First-principles data

UZr2TaN4 (P3m1) / r²SCAN / calculated E_gap: 0.00 eV
CsCrICl2 (P42/mcm) / r²SCAN+U / crystal density: 3.90 g cm⁻³ / energy above the convex hull of competing phases: 66 meV/atom
LuInN2 (R-3m) / the Wannier-Mott model (on r²SCAN's masses and permittivity) / calculated E_b of the optical-gap exciton: 0.03 eV
KBCl4 (Ama2) / PBE / crystal density: 1.81 g cm⁻³ / energy above the convex hull of competing phases: -33 meV/atom / cohesive energy: 3.51 eV/atom